DFT results

compound; system; method; remark; result
amorphous indium gallium zinc oxide with an atomic ratio of In:Ga:Zn = 4:2:3; In atom (bonded to 5 O at 2.09 to 2.18 Å), non-defective cell, melt-quench realization 3; LAK on r2SCAN geometries; "such values missed their lab check, which had only other elements; a learned potential made the glass"; quadrupole coupling C_Q of ¹¹⁵In 226 MHz
a-InGaO (In:Ga = 2:1); "In atom (bonded to 6 O; to 5 O without the defect; 2.73 Å from the defect) at interstitial H (charge +1; as a hydroxyl; nearest metals Ga at 2.4 Å, In at 2.7 Å, Ga at 2.8 Å, Ga at 3.0 Å and In at 3.2 Å)"; DFT-r2SCAN; "such values missed their lab check, which had only other elements; a learned potential made the glass; the sign means little, as η is near 1"; "quadrupole coupling C_Q of ¹¹⁵In -258 MHz; field-gradient asymmetry η 0.98"